[r2SCAN+rVV10] Ba2Au5Sb3 (Ibam): Sb 5p electron count per atom (filled states) = 3.9, EF-referenced center of mass of the occupied Sb 5p partial DOS = -3.36 eV
[r2SCAN] Ti3Nb2Ga (P-3m1): Ti 3d electron count per atom (filled states) = 2.8, EF-referenced center of mass of the occupied Ti 3d partial DOS = -1.24 eV, Nb 4d electron count per atom (filled states) = 4.5, EF-referenced center of mass of the occupied Nb 4d partial DOS = -1.42 eV, Ga 4s electron count per atom (filled states) = 1.2, EF-referenced center of mass of the occupied Ga 4s partial DOS = -6.80 eV
[r2SCAN] La2MgCu3Ge4 (P-4m2): Ge 4s electron count per atom (filled states) = 1.5, EF-referenced center of mass of the occupied Ge 4s partial DOS = -8.54 eV, Ge 4p electron count per atom (filled states) = 3.2, EF-referenced center of mass of the occupied Ge 4p partial DOS = -2.76 eV
[r2SCAN] MgZr2Zn6 (P6/mmm): Zr 4d electron count per atom (filled states) = 3.7, EF-referenced center of mass of the occupied Zr 4d partial DOS = -1.79 eV, Zn 3d electron count per atom (filled states) = 10, EF-referenced center of mass of the occupied Zn 3d partial DOS = -7.41 eV
[r2SCAN+rVV10] RbHgSbCl6 (P312): Sb 5p electron count per atom (filled states) = 1.9, Cl 3p electron count per atom (filled states) = 5.5, mean energy of the filled chlorine 3p states measured from the valence band edge = -2.19 eV
[r2SCAN] Pt9ZnIn2 (P4/mmm): In 5p electron count per atom (filled states) = 2.1, EF-referenced center of mass of the occupied In 5p partial DOS = -4.73 eV
[r2SCAN] Ca2Au3Sn (Pmm2): Au 5d electron count per atom (filled states) = 9.8, EF-referenced center of mass of the occupied Au 5d partial DOS = -4.55 eV, Sn 5s electron count per atom (filled states) = 1.7, EF-referenced center of mass of the occupied Sn 5s partial DOS = -7.46 eV, Sn 5p electron count per atom (filled states) = 3.4, EF-referenced center of mass of the occupied Sn 5p partial DOS = -2.62 eV
[r2SCAN] NiRhB (F-43m): Ni 3d electron count per atom (filled states) = 8.8, EF-referenced center of mass of the occupied Ni 3d partial DOS = -1.94 eV, Rh 4d electron count per atom (filled states) = 8.2, EF-referenced center of mass of the occupied Rh 4d partial DOS = -3.39 eV, B 2p electron count per atom (filled states) = 2.5, EF-referenced center of mass of the occupied B 2p partial DOS = -4.60 eV
[r2SCAN] Pd4Au3Ge (I4/mmm): Pd 4d electron count per atom (filled states) = 9.4, EF-referenced center of mass of the occupied Pd 4d partial DOS = -2.81 eV, Au 5d electron count per atom (filled states) = 9.7, EF-referenced center of mass of the occupied Au 5d partial DOS = -4.26 eV, Ge 4s electron count per atom (filled states) = 1.5, EF-referenced center of mass of the occupied Ge 4s partial DOS = -9.12 eV
[r2SCAN] Nb2Co3Rh3 (Pmmm): Nb 4d electron count per atom (filled states) = 4.2, EF-referenced center of mass of the occupied Nb 4d partial DOS = -3.27 eV, Co 3d electron count per atom (filled states) = 7.7, EF-referenced center of mass of the occupied Co 3d partial DOS = -2.15 eV, Rh 4d electron count per atom (filled states) = 8.3, EF-referenced center of mass of the occupied Rh 4d partial DOS = -3.09 eV
[r2SCAN] La2Zn4GaSi3 (P-4m2): Ga 4s electron count per atom (filled states) = 1.4, EF-referenced center of mass of the occupied Ga 4s partial DOS = -6.66 eV, Ga 4p electron count per atom (filled states) = 2.5, EF-referenced center of mass of the occupied Ga 4p partial DOS = -3.54 eV, Si 3p electron count per atom (filled states) = 3.5, EF-referenced center of mass of the occupied Si 3p partial DOS = -3.47 eV
[r2SCAN+rVV10] Ag2PSe5 (P1): Ag 4d electron count per atom (filled states) = 9.8, EF-referenced center of mass of the occupied Ag 4d partial DOS = -3.84 eV, P 3p electron count per atom (filled states) = 3.0, Se 4p electron count per atom (filled states) = 4.3, EF-referenced center of mass of the occupied Se 4p partial DOS = -3.21 eV
[r2SCAN+U] Sr2CrZrO6 (I4/m): Cr 3d electron count per atom (filled states) = 3.9, mean energy of the filled chromium 3d states measured from the valence band edge = -3.03 eV, Zr 4d electron count per atom (filled states) = 1.9, mean energy of the filled zirconium 4d states measured from the valence band edge = -3.42 eV, O 2p electron count per atom (filled states) = 5.1, mean energy of the filled oxygen 2p states measured from the valence band edge = -2.44 eV
[r2SCAN+rVV10] C6H13N3O11P2Zn2 (P-1): C 2p electron count per atom (filled states) = 2.6, mean energy of the filled carbon 2p states measured from the valence band edge = -5.18 eV, P 3p electron count per atom (filled states) = 1.1, mean energy of the filled phosphorus 3p states measured from the valence band edge = -5.03 eV, O 2p electron count per atom (filled states) = 5.1, mean energy of the filled oxygen 2p states measured from the valence band edge = -2.94 eV
[r2SCAN+rVV10] CdPaCl6 (R-3): Cd 4d electron count per atom (filled states) = 10, mean energy of the filled cadmium 4d states measured from the valence band edge = -9.26 eV, Pa 6d electron count per atom (filled states) = 2.1, Pa 5f electron count per atom (filled states) = 1.8, mean energy of the filled protactinium 5f states measured from the valence band edge = -1.51 eV, Cl 3p electron count per atom (filled states) = 5.4
[r2SCAN+U] InNpBr4 (C2/c): Br 4p electron count per atom (filled states) = 5.3, mean energy of the filled bromine 4p states measured from the valence band edge = -2.46 eV
[r2SCAN] Zr2NiGa8 (P4/mmm): Zr 4d electron count per atom (filled states) = 3.3, EF-referenced center of mass of the occupied Zr 4d partial DOS = -3.03 eV, Ni 3d electron count per atom (filled states) = 8.9, EF-referenced center of mass of the occupied Ni 3d partial DOS = -2.91 eV, Ga 4s electron count per atom (filled states) = 1.1, EF-referenced center of mass of the occupied Ga 4s partial DOS = -7.08 eV
[r2SCAN] BaSr3Bi4O12 (P1): Ba 5p electron count per atom (filled states) = 5.9, mean energy of the filled barium 5p states measured from the valence band edge = -11.57 eV, Bi 6s electron count per atom (filled states) = 1.4, mean energy of the filled bismuth 6s states measured from the valence band edge = -8.95 eV, Bi 6p electron count per atom (filled states) = 1.2, mean energy of the filled bismuth 6p states measured from the valence band edge = -4.53 eV
[r2SCAN+rVV10] CaBi3O4Br3 (I4mm): Br 4p electron count per atom (filled states) = 5.5, mean energy of the filled bromine 4p states measured from the valence band edge = -2.08 eV
[r2SCAN] PbAlIrO6 (P-31c): Ir 5d electron count per atom (filled states) = 6.3, EF-referenced center of mass of the occupied Ir 5d partial DOS = -4.62 eV, O 2p electron count per atom (filled states) = 4.9, EF-referenced center of mass of the occupied O 2p partial DOS = -4.07 eV
[r2SCAN] LuCuGa2 (Cmcm): Lu 5d electron count per atom (filled states) = 2.3, EF-referenced center of mass of the occupied Lu 5d partial DOS = -3.00 eV, Lu 4f electron count per atom (filled states) = 14, EF-referenced center of mass of the occupied Lu 4f partial DOS = -5.15 eV, Cu 3d electron count per atom (filled states) = 9.6, EF-referenced center of mass of the occupied Cu 3d partial DOS = -3.79 eV
[r2SCAN] LiCa2Rh2 (Immm): Rh 4d electron count per atom (filled states) = 8.8, EF-referenced center of mass of the occupied Rh 4d partial DOS = -2.13 eV
[r2SCAN] PtB (P-1): Pt 5d electron count per atom (filled states) = 8.7, EF-referenced center of mass of the occupied Pt 5d partial DOS = -4.66 eV, B 2p electron count per atom (filled states) = 2.4, EF-referenced center of mass of the occupied B 2p partial DOS = -5.29 eV
[r2SCAN] In3SbO7 (Cmcm): Sb 5p electron count per atom (filled states) = 1.0, mean energy of the filled antimony 5p states measured from the valence band edge = -4.75 eV, O 2p electron count per atom (filled states) = 5.0, mean energy of the filled oxygen 2p states measured from the valence band edge = -2.47 eV
[r2SCAN] Mg5Pd2ZnIn2 (P4/mbm): Pd 4d electron count per atom (filled states) = 9.6, EF-referenced center of mass of the occupied Pd 4d partial DOS = -3.59 eV, Zn 3d electron count per atom (filled states) = 10, EF-referenced center of mass of the occupied Zn 3d partial DOS = -7.54 eV, In 5s electron count per atom (filled states) = 1.5, EF-referenced center of mass of the occupied In 5s partial DOS = -5.66 eV
[r2SCAN] Nb2W3Mo2 (C2/m): Nb 4d electron count per atom (filled states) = 4.2, EF-referenced center of mass of the occupied Nb 4d partial DOS = -2.43 eV, W 5d electron count per atom (filled states) = 4.9, EF-referenced center of mass of the occupied W 5d partial DOS = -2.66 eV, Mo 4d electron count per atom (filled states) = 5.2, EF-referenced center of mass of the occupied Mo 4d partial DOS = -2.46 eV
[r2SCAN] CoPdGe2 (Pmc2_1): Ge 4p electron count per atom (filled states) = 2.7, EF-referenced center of mass of the occupied Ge 4p partial DOS = -3.86 eV
[r2SCAN] ScNb2Rh9 (P4/mmm): Sc 3d electron count per atom (filled states) = 1.8, EF-referenced center of mass of the occupied Sc 3d partial DOS = -2.37 eV, Nb 4d electron count per atom (filled states) = 4.0, EF-referenced center of mass of the occupied Nb 4d partial DOS = -3.15 eV, Rh 4d electron count per atom (filled states) = 8.2, EF-referenced center of mass of the occupied Rh 4d partial DOS = -2.80 eV
[r2SCAN] ThCuIn (F-43m): Th 6d electron count per atom (filled states) = 3.0, EF-referenced center of mass of the occupied Th 6d partial DOS = -2.08 eV, Th 5f electron count per atom (filled states) = 0.4, EF-referenced center of mass of the occupied Th 5f partial DOS = -1.70 eV, Cu 3d electron count per atom (filled states) = 9.6, EF-referenced center of mass of the occupied Cu 3d partial DOS = -3.51 eV
[r2SCAN] Sc6SbSe3 (P2_1/m): Sc 3d electron count per atom (filled states) = 2.0, EF-referenced center of mass of the occupied Sc 3d partial DOS = -1.97 eV, Sb 5s electron count per atom (filled states) = 1.5, EF-referenced center of mass of the occupied Sb 5s partial DOS = -10.15 eV, Sb 5p electron count per atom (filled states) = 3.9, EF-referenced center of mass of the occupied Sb 5p partial DOS = -3.31 eV
[r2SCAN] Tb11Ni4In9 (Cmmm): Tb 5d electron count per atom (filled states) = 2.2, EF-referenced center of mass of the occupied Tb 5d partial DOS = -2.06 eV, Ni 3d electron count per atom (filled states) = 8.9, EF-referenced center of mass of the occupied Ni 3d partial DOS = -1.94 eV, In 5s electron count per atom (filled states) = 1.1, EF-referenced center of mass of the occupied In 5s partial DOS = -5.89 eV
[r2SCAN] ScPd4Sn (C2/m): Sc 3d electron count per atom (filled states) = 1.7, EF-referenced center of mass of the occupied Sc 3d partial DOS = -2.72 eV, Pd 4d electron count per atom (filled states) = 9.4, EF-referenced center of mass of the occupied Pd 4d partial DOS = -3.03 eV, Sn 5s electron count per atom (filled states) = 1.3, EF-referenced center of mass of the occupied Sn 5s partial DOS = -8.19 eV